Calculated properties

- C6H6N6S [P2_1/c, monoclinic]: r²SCAN+rVV10 shifted to the HSE06 gap long-wavelength index of refraction 1.79, high-frequency dielectric constant 3.19, refractive index at 589 nm 1.82, optical birefringence (λ → ∞) 0.226, Δn at 589 nm 0.242, Abbe number (νd) 30
- mullite-type NdMn2O5: r²SCAN+U shifted to the HSE06 gap long-wavelength index of refraction 2.25, high-frequency dielectric constant 5.08, refractive index at 589 nm 2.35, optical birefringence (λ → ∞) 0.161, Δn at 589 nm 0.178, Abbe number (νd) 16
- K3Tl3HgBr8 [R-3m, rhombohedral]: r²SCAN+rVV10 shifted to the HSE06 gap long-wavelength index of refraction 1.88, high-frequency dielectric constant 3.52, refractive index at 589 nm 1.94, optical birefringence (λ → ∞) 0.041, Δn at 589 nm 0.050, Abbe number (νd) 19
- CaPdIO6 [P-31c]: r²SCAN shifted to the HSE06 gap long-wavelength index of refraction 2.11, high-frequency dielectric constant 4.46, refractive index at 589 nm 2.33, optical birefringence (λ → ∞) 0.330, Δn at 589 nm 0.660, photon energy at which the direct absorption coefficient reaches 1 μm⁻¹ 2.18 eV
- Cs2ThUS6 [Fm-3m, cubic]: r²SCAN shifted to the HSE06 gap + SOC long-wavelength index of refraction 2.59, high-frequency dielectric constant 6.72, refractive index at 589 nm 3.36, photon energy at which the direct absorption coefficient reaches 1 μm⁻¹ 1.61 eV, theoretical absorption onset energy minus bandgap 0.28 eV, photon energy at which the direct absorption coefficient reaches 10 μm⁻¹ 2.09 eV
- Na2NiCoF8 [Cmmm]: r²SCAN+U shifted to the HSE06 gap long-wavelength index of refraction 1.55, high-frequency dielectric constant 2.41, refractive index at 589 nm 1.58, optical birefringence (λ → ∞) 0.175, Δn at 589 nm 0.195, Abbe number (νd) 24
- K3Tl3CaBr8 [R-3m, rhombohedral]: r²SCAN+rVV10 shifted to the HSE06 gap long-wavelength index of refraction 1.82, high-frequency dielectric constant 3.30, refractive index at 589 nm 1.87, optical birefringence (λ → ∞) 0.034, Δn at 589 nm 0.040, Abbe number (νd) 23
- xilingolite (Pb3Bi2S6): r²SCAN+rVV10 shifted to the HSE06 gap long-wavelength index of refraction 3.53, high-frequency dielectric constant 12.5, refractive index at 589 nm 4.52, optical birefringence (λ → ∞) 0.379, Δn at 589 nm 0.897, photon energy at which the direct absorption coefficient reaches 1 μm⁻¹ 1.60 eV
- La2YCuTe5 [Cmc2_1, orthorhombic]: r²SCAN+rVV10 shifted to the HSE06 gap long-wavelength index of refraction 3.36, high-frequency dielectric constant 11.3, refractive index at 589 nm 3.73, optical birefringence (λ → ∞) 0.031, Δn at 589 nm 0.344, photon energy at which the direct absorption coefficient reaches 1 μm⁻¹ 1.01 eV
- Ba2CaH6 [P-3m1, trigonal]: r²SCAN shifted to the HSE06 gap long-wavelength index of refraction 1.99, high-frequency dielectric constant 3.96, refractive index at 589 nm 2.08, optical birefringence (λ → ∞) 0.055, Δn at 589 nm 0.079, Abbe number (νd) 14
- Mn3Fe2Cr(PO4)6 [P1, triclinic]: r²SCAN+U shifted to the HSE06 gap long-wavelength index of refraction 1.92, high-frequency dielectric constant 3.68, refractive index at 589 nm 2.09, optical birefringence (λ → ∞) 0.080, Δn at 589 nm 0.146, photon energy at which the direct absorption coefficient reaches 1 μm⁻¹ 2.14 eV
- Cs2PtBr4 [P4/mmm, tetragonal]: r²SCAN+rVV10 shifted to the HSE06 gap long-wavelength index of refraction 1.77, high-frequency dielectric constant 3.15, refractive index at 589 nm 1.82, optical birefringence (λ → ∞) 0.169, Δn at 589 nm 0.194, Abbe number (νd) 26
- KIBr [C2/m, monoclinic]: r²SCAN+rVV10 shifted to the HSE06 gap long-wavelength index of refraction 1.99, high-frequency dielectric constant 3.96, refractive index at 589 nm 2.17, optical birefringence (λ → ∞) 0.881, Δn at 589 nm 1.226, photon energy at which the direct absorption coefficient reaches 1 μm⁻¹ 3.15 eV
- KSi [I4_1/acd, tetragonal]: r²SCAN shifted to the HSE06 gap long-wavelength index of refraction 2.72, high-frequency dielectric constant 7.41, refractive index at 589 nm 3.62, optical birefringence (λ → ∞) 0.006, Δn at 589 nm 0.005, photon energy at which the direct absorption coefficient reaches 1 μm⁻¹ 1.99 eV
- NaAuS4O14 [P21/c]: r²SCAN shifted to the HSE06 gap long-wavelength index of refraction 1.69, high-frequency dielectric constant 2.85, refractive index at 589 nm 1.73, optical birefringence (λ → ∞) 0.172, Δn at 589 nm 0.216, Abbe number (νd) 19
- Ac3MoN5 [I4/mcm]: r²SCAN shifted to the HSE06 gap long-wavelength index of refraction 2.76, high-frequency dielectric constant 7.60, refractive index at 589 nm 3.03, optical birefringence (λ → ∞) 0.087, Δn at 589 nm 0.159, photon energy at which the direct absorption coefficient reaches 1 μm⁻¹ 2.24 eV
- Na2MgSn [P63/mmc]: r²SCAN shifted to the HSE06 gap long-wavelength index of refraction 3.91, high-frequency dielectric constant 15.3, refractive index at 589 nm 4.46, optical birefringence (λ → ∞) 0.741, Δn at 589 nm 1.639, photon energy at which the direct absorption coefficient reaches 1 μm⁻¹ 0.69 eV
- CaAl2(CO3)2(OH)4·4H2O [P-1, triclinic]: r²SCAN+rVV10 shifted to the HSE06 gap long-wavelength index of refraction 1.56, high-frequency dielectric constant 2.44, refractive index at 589 nm 1.57, optical birefringence (λ → ∞) 0.092, Δn at 589 nm 0.097, Abbe number (νd) 80
- C18H12Br2 [P2_1/c, monoclinic]: r²SCAN+rVV10 shifted to the HSE06 gap long-wavelength index of refraction 2.07, high-frequency dielectric constant 4.29, refractive index at 589 nm 2.37, optical birefringence (λ → ∞) 0.160, Δn at 589 nm 0.433, photon energy at which the direct absorption coefficient reaches 1 μm⁻¹ 2.23 eV
- LaSiF7 [P2_1/c, monoclinic]: r²SCAN shifted to the HSE06 gap long-wavelength index of refraction 1.42, high-frequency dielectric constant 2.03, refractive index at 589 nm 1.43, optical birefringence (λ → ∞) 0.016, Δn at 589 nm 0.016, Abbe number (νd) 130
- BaGaAlSe4 [P4/nbm, tetragonal]: r²SCAN+rVV10 shifted to the HSE06 gap long-wavelength index of refraction 2.30, high-frequency dielectric constant 5.30, refractive index at 589 nm 2.42, optical birefringence (λ → ∞) 0.120, Δn at 589 nm 0.144, Abbe number (νd) 15
- C10H17N3O6 [P-1, triclinic]: r²SCAN+rVV10 shifted to the HSE06 gap long-wavelength index of refraction 1.77, high-frequency dielectric constant 3.12, refractive index at 589 nm 2.11, optical birefringence (λ → ∞) 0.392, Δn at 589 nm 1.252, photon energy at which the direct absorption coefficient reaches 1 μm⁻¹ 1.97 eV
- K2MnF4 [I4/mmm, tetragonal]: r²SCAN+U shifted to the HSE06 gap long-wavelength index of refraction 1.43, high-frequency dielectric constant 2.06, refractive index at 589 nm 1.44, optical birefringence (λ → ∞) 0.002, Δn at 589 nm 0.003, Abbe number (νd) 79 [observed: size of the birefringence 0.0042 (at 632.8 nm, 300 K)]
- Li2CaNpS4 [I-4m2]: r²SCAN shifted to the HSE06 gap long-wavelength index of refraction 2.34, high-frequency dielectric constant 5.49, refractive index at 589 nm 2.53, optical birefringence (λ → ∞) 0.059, Δn at 589 nm 0.072, photon energy at which the direct absorption coefficient reaches 1 μm⁻¹ 2.41 eV